Computed values

SrCaGe in P31m, Na$_{Sr}$ defect, substitution level 1/9 by r2SCAN+rVV10 → ΔE$_{sub}$ 1.16 eV
SrGa$_{2}$Al$_{6}$ in P4/mmm, Si$_{Al}$ defect (site 2 of 3), substitution level 1/24 by PBEsol (remark: doubtful) → ΔE$_{sub}$ 0.45 eV
TaIrCoAl in P4mm, Nb$_{Ta}$ defect, substitution level 1/8 by HSE06 → ΔE$_{sub}$ 0.06 eV
SrCoGa$_{5}$ in P4/mmm, Ba$_{Sr}$ defect, substitution level 1/4 by r²SCAN → ΔE$_{sub}$ 0.90 eV
Mn5Si3-type Zr$_{5}$Si$_{3}$ in P6$_{3}$/mcm, Mo$_{Zr}$ defect (8-fold site), substitution level 1/20 by PBEsol → ΔE$_{sub}$ 0.48 eV
HfTi$_{2}$GeO$_{8}$ in Cm, Zr$_{Ti}$ defect (5-fold site), substitution level 1/6 by HSE06 → ΔE$_{sub}$ -0.91 eV
rhombohedral MoB$_{2}$, Hf$_{Mo}$ defect, substitution level 1/8 by r²SCAN → ΔE$_{sub}$ -0.82 eV
PbSnSTe in P1, Se substituting for Te (next to 2 Pb and 4 Sn), 1 in 8 by AM05 (remark: doubtful: it includes the strain energy of another functional's geometry) → ΔE$_{sub}$ -0.38 eV
ordered InP$_{0.75}$Sb$_{0.25}$ in Pmm2, Pb$_{In}$ defect (next to 2 P and 2 Sb), substitution level 1/16 by HSE06 (remark: doubtful: it includes the strain energy of another functional's geometry) → ΔE$_{sub}$ 1.52 eV
TiCoNi$_{2}$Al$_{4}$ in P4/mmm, Mg$_{Ti}$ defect, substitution level 1/4 by optB88-vdW (remark: doubtful: it includes the strain energy of another functional's geometry) → ΔE$_{sub}$ 1.11 eV
beta-W, Pb$_{W}$ defect (12-fold site), substitution level 1/32 by HSE06 → ΔE$_{sub}$ 3.45 eV
cubic BaSi$_{2}$, Cs$_{Ba}$ defect, substitution level 1/16 by BEEF-vdW (remark: doubtful: it includes the strain energy of another functional's geometry) → ΔE$_{sub}$ 2.15 eV
Ba4Nb2O9 in P63/m, Cs substituting for Ba (site 3 of 3), 1 in 8 by r2SCAN+rVV10 → ΔE$_{sub}$ 4.38 eV
InGa$_{2}$AsSb$_{2}$ in P3m1, Ge$_{Ga}$ defect (site 2 of 4), substitution level 1/12 by r²SCAN (remark: doubtful) → ΔE$_{sub}$ 1.04 eV
hexagonal perovskite NaBa$_{3}$Ru$_{2}$O$_{9}$, Sb$_{Ru}$ defect, substitution level 1/4 by PBEsol (remark: not the ground state) → ΔE$_{sub}$ -1.45 eV
W$_{3}$MoS$_{3}$Se$_{5}$ in Pm, Nb$_{Mo}$ defect, substitution level 1/4 by rVV10 → ΔE$_{sub}$ -0.69 eV
Ga$_{4}$NP$_{2}$As in Cm, Si$_{P}$ defect (site 2 of 4), substitution level 1/12 by LDA (remark: doubtful: it includes the strain energy of another functional's geometry) → ΔE$_{sub}$ 1.59 eV
La$_{2}$Au$_{4}$ZnGa$_{3}$ in C222, Zr$_{La}$ defect, substitution level 1/6 by SG4 (remark: doubtful: it includes the strain energy of another functional's geometry) → ΔE$_{sub}$ 1.89 eV
In$_{2}$GaAsSb$_{2}$ in I$\bar{4}$m2, Al$_{In}$ defect, substitution level 1/10 by PBEsol → ΔE$_{sub}$ -0.23 eV
Ga3AlP2Sb2 in R3m, Ge substituting for Ga (site 1 of 3), 1 in 12 by HSE06 → ΔE$_{sub}$ 1.46 eV
MgCd2SSe2 in Imm2, Sb substituting for Se, 1 in 10 by SevenNet-l3i5 (machine-learned potential) → ΔE$_{sub}$ 1.90 eV
La$_{2}$Ni$_{4}$AgGe$_{3}$ in C222, Ga$_{Ge}$ defect (4-fold site), substitution level 1/9 by PET-OMAD-S (machine-learned potential) → ΔE$_{sub}$ 0.21 eV
orthorhombic CaZrO$_{3}$ in Pnma, Ta$_{Ca}$ defect, substitution level 1/8 by PET-OMat-S (machine-learned potential) → ΔE$_{sub}$ 5.39 eV
MnAl in P4/mmm, Zr$_{Mn}$ defect, substitution level 1/16 by MACE-MPA-0 (machine-learned potential) → ΔE$_{sub}$ 0.79 eV